CrSBr (chromium sulfide bromide) (space group Pmmn), start: r²SCAN
functional: DFT (r2SCAN)
starting DFT (r2SCAN) gap for G0W0: 1.01 eV